Calculated properties

At the r2SCAN level, PdPt2Cu [Imma, #74] shows an electrons per atom (filled shells, Pd 4d) of 9.3, a band centre from the Fermi level (filled shells, Pd 4d) of -2.97 eV, an electrons per atom (filled shells, Pt 5d) of 9.0, a band centre from the Fermi level (filled shells, Pt 5d) of -3.30 eV, an electrons per atom (filled shells, Cu 3d) of 9.8 and a band centre from the Fermi level (filled shells, Cu 3d) of -1.99 eV.
According to r2SCAN, Ba4Nb2O9 [P6_3/m, #176] has an electrons per atom (filled shells, Ba 5p) of 5.9, a band centre from the valence band top (filled shells, Ba 5p) of -10.58 eV, an electrons per atom (filled shells, Nb 4d) of 2.6, a band centre from the valence band top (filled shells, Nb 4d) of -3.02 eV, an electrons per atom (filled shells, O 2p) of 5.1 and a band centre from the valence band top (filled shells, O 2p) of -1.63 eV.
At the r2SCAN+rVV10 level, Bi2SnS4 [C2/m, #12] shows an electrons per atom (filled shells, Bi 6s) of 2.0, a band centre from the valence band top (filled shells, Bi 6s) of -10.75 eV, an electrons per atom (filled shells, Bi 6p) of 2.2, an electrons per atom (filled shells, Sn 5s) of 1.9, a band centre from the valence band top (filled shells, Sn 5s) of -5.35 eV and an electrons per atom (filled shells, Sn 5p) of 1.6.
According to r2SCAN, KGaSiO4 [P31c, #159] has an electrons per atom (filled shells, Si 3p) of 0.9, a band centre from the valence band top (filled shells, Si 3p) of -3.60 eV, an electrons per atom (filled shells, O 2p) of 5.1 and a band centre from the valence band top (filled shells, O 2p) of -2.10 eV.
At the r2SCAN level, La5Ni2Au2 [Cmce, #64] shows an electrons per atom (filled shells, La 5d) of 2.3, a band centre from the Fermi level (filled shells, La 5d) of -1.80 eV, an electrons per atom (filled shells, La 4f) of 0.2, a band centre from the Fermi level (filled shells, La 4f) of -1.64 eV, an electrons per atom (filled shells, Ni 3d) of 8.8 and a band centre from the Fermi level (filled shells, Ni 3d) of -1.96 eV.
At the r2SCAN level, Ca2PtAlO6 [P2_1/c, #14] shows an electrons per atom (filled shells, Pt 5d) of 7.4, a band centre from the Fermi level (filled shells, Pt 5d) of -4.49 eV, an electrons per atom (filled shells, Al 3p) of 0.6, a band centre from the Fermi level (filled shells, Al 3p) of -4.78 eV, an electrons per atom (filled shells, O 2p) of 5.1 and a band centre from the Fermi level (filled shells, O 2p) of -2.92 eV.
At the r2SCAN+rVV10 level, Ba2Ca3Bi4 [P2_1/c, #14] shows an electrons per atom (filled shells, Ba 5p) of 6.0, a band centre from the valence band top (filled shells, Ba 5p) of -13.95 eV, an electrons per atom (filled shells, Bi 6s) of 1.8, a band centre from the valence band top (filled shells, Bi 6s) of -10.23 eV, an electrons per atom (filled shells, Bi 6p) of 4.6 and a band centre from the valence band top (filled shells, Bi 6p) of -1.71 eV.
At the r2SCAN level, TaNb14Sn [P4/mmm] shows an electrons per atom (filled shells, Sn 5p) of 2.9 and a band centre from the Fermi level (filled shells, Sn 5p) of -3.35 eV.
According to r2SCAN+rVV10, Lu2Te5O13 [P-1, #2] has an electrons per atom (filled shells, Te 5p) of 1.9, a band centre from the valence band top (filled shells, Te 5p) of -4.35 eV, an electrons per atom (filled shells, O 2p) of 5.0 and a band centre from the valence band top (filled shells, O 2p) of -2.80 eV.
According to r2SCAN, NpIn3 [Pm-3m, #221] has an electrons per atom (filled shells, Np 6d) of 2.8, a band centre from the Fermi level (filled shells, Np 6d) of -2.45 eV, an electrons per atom (filled shells, Np 5f) of 4.0, a band centre from the Fermi level (filled shells, Np 5f) of -1.29 eV, an electrons per atom (filled shells, In 5s) of 1.1 and a band centre from the Fermi level (filled shells, In 5s) of -5.45 eV.
According to r2SCAN, Na2SrCdF6 [P21/c] has an electrons per atom (filled shells, Cd 4d) of 10, a band centre from the valence band top (filled shells, Cd 4d) of -4.50 eV, an electrons per atom (filled shells, F 2p) of 5.8 and a band centre from the valence band top (filled shells, F 2p) of -1.30 eV.
According to r2SCAN, LaPtGa [P6_3/mmc, #194] has an electrons per atom (filled shells, Ga 4s) of 1.2, a band centre from the Fermi level (filled shells, Ga 4s) of -6.54 eV, an electrons per atom (filled shells, Ga 4p) of 2.1 and a band centre from the Fermi level (filled shells, Ga 4p) of -2.51 eV.
At the r2SCAN+rVV10 level, La4Pd3Sb8 [P-4m2] shows an electrons per atom (filled shells, Sb 5s) of 1.6, a band centre from the Fermi level (filled shells, Sb 5s) of -9.20 eV, an electrons per atom (filled shells, Sb 5p) of 3.4 and a band centre from the Fermi level (filled shells, Sb 5p) of -2.52 eV.
According to r2SCAN, ZrTiO4 [C2/m, #12] has an electrons per atom (filled shells, Zr 4d) of 1.7, a band centre from the valence band top (filled shells, Zr 4d) of -3.18 eV, an electrons per atom (filled shells, Ti 3d) of 1.9, a band centre from the valence band top (filled shells, Ti 3d) of -2.86 eV, an electrons per atom (filled shells, O 2p) of 4.9 and a band centre from the valence band top (filled shells, O 2p) of -2.16 eV.
At the r2SCAN level, LaNiGe2 [Cmmm, #65] shows an electrons per atom (filled shells, La 5d) of 2.2, a band centre from the Fermi level (filled shells, La 5d) of -2.71 eV, an electrons per atom (filled shells, La 4f) of 0.2, a band centre from the Fermi level (filled shells, La 4f) of -1.80 eV, an electrons per atom (filled shells, Ni 3d) of 8.9 and a band centre from the Fermi level (filled shells, Ni 3d) of -2.20 eV.
At the r2SCAN+rVV10 level, C12H12Ag2CoN8 [P-421c] shows an electrons per atom (filled shells, N 2p) of 3.7, a band centre from the valence band top (filled shells, N 2p) of -5.06 eV, an electrons per atom (filled shells, H 1s) of 0.7 and a band centre from the valence band top (filled shells, H 1s) of -7.12 eV.
According to r2SCAN, La5Rh3 [P-1, #2] has an electrons per atom (filled shells, La 5d) of 2.1, a band centre from the Fermi level (filled shells, La 5d) of -1.89 eV, an electrons per atom (filled shells, La 4f) of 0.2, a band centre from the Fermi level (filled shells, La 4f) of -1.99 eV, an electrons per atom (filled shells, Rh 4d) of 8.3 and a band centre from the Fermi level (filled shells, Rh 4d) of -2.57 eV.
According to r2SCAN, Ba3ZnGa4 [Pmmn, #59] has an electrons per atom (filled shells, Ba 5p) of 6.0, a band centre from the Fermi level (filled shells, Ba 5p) of -14.20 eV, an electrons per atom (filled shells, Zn 3d) of 10, a band centre from the Fermi level (filled shells, Zn 3d) of -7.47 eV, an electrons per atom (filled shells, Ga 4s) of 1.4 and a band centre from the Fermi level (filled shells, Ga 4s) of -5.58 eV.
At the r2SCAN+rVV10 level, AuInS2 [I-42m, #121] shows an electrons per atom (filled shells, Au 5d) of 9.5, a band centre from the valence band top (filled shells, Au 5d) of -3.01 eV, an electrons per atom (filled shells, In 5s) of 1.0, a band centre from the valence band top (filled shells, In 5s) of -6.05 eV, an electrons per atom (filled shells, In 5p) of 1.6 and an electrons per atom (filled shells, S 3p) of 4.6.
According to r2SCAN, Ba4Ce3O10 [I4/mmm, #139] has an electrons per atom (filled shells, Ba 5p) of 5.9, a band centre from the valence band top (filled shells, Ba 5p) of -11.40 eV, an electrons per atom (filled shells, Ce 5d) of 1.6, a band centre from the valence band top (filled shells, Ce 5d) of -2.40 eV, an electrons per atom (filled shells, Ce 4f) of 0.9 and a band centre from the valence band top (filled shells, Ce 4f) of -0.97 eV.
According to r2SCAN, Ba3LaTa3O12 [R3m, #160] has an electrons per atom (filled shells, Ba 5p) of 5.9, a band centre from the valence band top (filled shells, Ba 5p) of -10.02 eV, an electrons per atom (filled shells, La 5d) of 1.1, a band centre from the valence band top (filled shells, La 5d) of -2.53 eV, an electrons per atom (filled shells, La 4f) of 0.2 and a band centre from the valence band top (filled shells, La 4f) of -1.63 eV.
According to r2SCAN, Ni12AlSn3 [P4/mmm, #123] has an electrons per atom (filled shells, Ni 3d) of 8.9, a band centre from the Fermi level (filled shells, Ni 3d) of -1.82 eV, an electrons per atom (filled shells, Al 3p) of 2.4, a band centre from the Fermi level (filled shells, Al 3p) of -4.25 eV, an electrons per atom (filled shells, Sn 5s) of 1.5 and a band centre from the Fermi level (filled shells, Sn 5s) of -8.48 eV.
At the r2SCAN+rVV10 level, K2BaSnSb2 [Pmc2_1, #26] shows an electrons per atom (filled shells, K 3p) of 6.0, a band centre from the valence band top (filled shells, K 3p) of -15.41 eV, an electrons per atom (filled shells, Ba 5p) of 6.0, a band centre from the valence band top (filled shells, Ba 5p) of -13.70 eV, an electrons per atom (filled shells, Sn 5s) of 1.7 and a band centre from the valence band top (filled shells, Sn 5s) of -7.07 eV.
According to r2SCAN, Rb2KTlF6 [P2_1/c, #14] has an electrons per atom (filled shells, Tl 6p) of 0.5, a band centre from the valence band top (filled shells, Tl 6p) of -1.95 eV, an electrons per atom (filled shells, F 2p) of 5.7 and a band centre from the valence band top (filled shells, F 2p) of -0.96 eV.
According to r2SCAN, Rh2PdGe2 [P4/mbm] has an electrons per atom (filled shells, Rh 4d) of 8.4, a band centre from the Fermi level (filled shells, Rh 4d) of -3.00 eV, an electrons per atom (filled shells, Pd 4d) of 9.4, a band centre from the Fermi level (filled shells, Pd 4d) of -2.61 eV, an electrons per atom (filled shells, Ge 4s) of 1.3 and a band centre from the Fermi level (filled shells, Ge 4s) of -9.92 eV.
According to r2SCAN, Y2Ru3PtSi4 [P-4m2] has an electrons per atom (filled shells, Si 3p) of 2.8 and a band centre from the Fermi level (filled shells, Si 3p) of -3.93 eV.
According to r2SCAN, CrNi2Pd [P4/mmm, #123] has an electrons per atom (filled shells, Cr 3d) of 5.0, a band centre from the Fermi level (filled shells, Cr 3d) of -2.15 eV, an electrons per atom (filled shells, Ni 3d) of 8.8, a band centre from the Fermi level (filled shells, Ni 3d) of -1.87 eV, an electrons per atom (filled shells, Pd 4d) of 9.3 and a band centre from the Fermi level (filled shells, Pd 4d) of -3.21 eV.
At the r2SCAN level, Ba2Pt4GeAs3 [P-4m2, #115] shows an electrons per atom (filled shells, Ba 5p) of 6.0, a band centre from the Fermi level (filled shells, Ba 5p) of -13.16 eV, an electrons per atom (filled shells, Pt 5d) of 9.1, a band centre from the Fermi level (filled shells, Pt 5d) of -3.47 eV, an electrons per atom (filled shells, Ge 4s) of 1.6 and a band centre from the Fermi level (filled shells, Ge 4s) of -8.57 eV.
At the r2SCAN level, PaTa3O10 [Fddd, #70] shows an electrons per atom (filled shells, Pa 6d) of 1.5, a band centre from the valence band top (filled shells, Pa 6d) of -2.90 eV, an electrons per atom (filled shells, Pa 5f) of 1.6, a band centre from the valence band top (filled shells, Pa 5f) of -1.48 eV, an electrons per atom (filled shells, Ta 5d) of 2.2 and a band centre from the valence band top (filled shells, Ta 5d) of -3.84 eV.
At the r2SCAN+U level, NaCrTi2O6 [C2/c, #15] shows an electrons per atom (filled shells, Cr 3d) of 4.1, a band centre from the valence band top (filled shells, Cr 3d) of -2.08 eV, an electrons per atom (filled shells, Ti 3d) of 2.0, a band centre from the valence band top (filled shells, Ti 3d) of -3.76 eV, an electrons per atom (filled shells, O 2p) of 5.0 and a band centre from the valence band top (filled shells, O 2p) of -3.11 eV.
At the r2SCAN level, TlPbCuAs2S5 [P-1] shows an electrons per atom (filled shells, Cu 3d) of 9.7, a band centre from the valence band top (filled shells, Cu 3d) of -1.38 eV, an electrons per atom (filled shells, As 4s) of 1.7, a band centre from the valence band top (filled shells, As 4s) of -10.70 eV, an electrons per atom (filled shells, As 4p) of 2.8 and an electrons per atom (filled shells, S 3p) of 4.6.
At the r2SCAN level, WMoO6 [P2_1/c, #14] shows an electrons per atom (filled shells, W 5d) of 3.0, a band centre from the valence band top (filled shells, W 5d) of -4.31 eV, an electrons per atom (filled shells, Mo 4d) of 3.3, a band centre from the valence band top (filled shells, Mo 4d) of -4.37 eV, an electrons per atom (filled shells, O 2p) of 4.8 and a band centre from the valence band top (filled shells, O 2p) of -2.55 eV.